Q: What does r2SCAN give for the (110) surface plane of HfTiSe4 (Imma, #74) (t_film = 7.7 Å)?
A: The surface energy per unit area is 0.45 J/m^2.

Q: What does PBEsol give for the (010) surface plane of Sr5Ca (Pmmn, #59) (t_film = 12.5 Å)?
A: The surface energy per unit area is 0.47 J/m^2.

Q: What does PBEsol give for the (100) surface plane of Sr2MnTeO6 (I4/m, #87) (t_film = 8.4 Å) (remark: not the ground state)?
A: The surface energy per unit area is 0.42 J/m^2.

Q: What does r²SCAN+D3(BJ)-ATM give for the (010) surface of Zr2Ti3Ge4 (P21/c) (13.8 Å film) (remark: doubtful: it includes the strain energy of another functional's geometry)?
A: The surface energy per unit area is 2.40 J/m^2.

Task: estimate the PBEsol result for the (110) surface plane of Nb3V (Fm-3m, #225) (t_film = 9.1 Å).
Answer: surface energy per unit area 2.35 J/m^2

Task: estimate the WC result for the (110) surface plane of Heusler ScCu2Ga (t_film = 4.3 Å) (remark: doubtful: it includes the strain energy of another functional's geometry).
Answer: surface energy per unit area 1.74 J/m^2

Q: What does PBEsol give for the (001) surface plane of MgGa12 (Im-3, #204) (t_film = 11.6 Å)?
A: The surface energy per unit area is 0.62 J/m^2.

Task: estimate the AM05 result for the (110) surface of Pd3InSn2 (Cmcm) (12.2 Å film) (remark: doubtful: it includes the strain energy of another functional's geometry).
Answer: surface energy per unit area 1.11 J/m^2

Task: estimate the r2SCAN result for the (101) surface plane of Y8InSe4 (I4/m, #87) (t_film = 3.8 Å).
Answer: surface energy per unit area 0.98 J/m^2

Q: What does HISS give for the (100) surface of LaGe (Cmcm) (4.5 Å film) (remark: doubtful: it includes the strain energy of another functional's geometry)?
A: The surface energy per unit area is 1.23 J/m^2.

Task: estimate the SevenNet-0 (machine-learned potential) result for the (0001) surface plane of Co3Ga2Al2 (R-3m, #166) (t_film = 12.8 Å).
Answer: surface energy per unit area 1.20 J/m^2

Q: What does r2SCAN give for the (110) surface plane of Ti2NbC2N (I4mm, #107) (t_film = 13.0 Å)?
A: The surface energy per unit area is 1.53 J/m^2.

Task: estimate the PBEsol result for the (11-20) surface plane of Eu2PBr (R-3m, #166) (t_film = 4.2 Å).
Answer: surface energy per unit area 0.78 J/m^2

Q: What does HSE06 give for the (010) surface plane of Sr2AuIn3 (Cm, #8) (t_film = 9.7 Å) (remark: doubtful: it includes the strain energy of another functional's geometry)?
A: The surface energy per unit area is 0.73 J/m^2.

Task: estimate the PBEsol result for the (100) surface plane of FePtPdNi (I-4m2, #119) (t_film = 7.6 Å).
Answer: surface energy per unit area 2.31 J/m^2

Q: What does PET-OMAD-S (machine-learned potential) give for the (010) surface plane of Lu3Ru2Ge3 (Cmcm, #63) (t_film = 10.5 Å)?
A: The surface energy per unit area is 1.06 J/m^2.

Q: What does PET-OMat-S (machine-learned potential) give for the (001) surface plane of K2TlVSe4 (I-42m, #121) (t_film = 11.4 Å)?
A: The surface energy per unit area is 0.14 J/m^2.

Task: estimate the HSE12s result for the (11-20) surface of BeZnTe2 (P3m1) (8.2 Å film) (remark: doubtful: it includes the strain energy of another functional's geometry).
Answer: surface energy per unit area 0.25 J/m^2

Q: What does HISS give for the (11-20) surface of Be2HgZnTe4 (P3m1) (8.3 Å film) (remark: doubtful: it includes the strain energy of another functional's geometry)?
A: The surface energy per unit area is 0.16 J/m^2.

Task: estimate the r2SCAN result for the (110) surface of Rb2Pt3S4 (Fmmm) (8.3 Å film).
Answer: surface energy per unit area 0.95 J/m^2

Q: What does PBEsol give for the (100) surface plane of TiMnSb (Pnma, #62) (t_film = 13.4 Å) (remark: doubtful)?
A: The surface energy per unit area is 1.50 J/m^2.

Q: What does r²SCAN+D3(BJ) give for the (110) surface plane of RbPS3 (Immm, #71) (t_film = 21.4 Å)?
A: The surface energy per unit area is 0.18 J/m^2.

Q: What does PBEsol give for the (100) surface of KPbF2Br (Cmcm) (11.9 Å film)?
A: The surface energy per unit area is 0.31 J/m^2.

Task: estimate the PBEsol result for the (100) surface plane of MgZn2S2Se (Imm2, #44) (t_film = 3.9 Å).
Answer: surface energy per unit area 0.41 J/m^2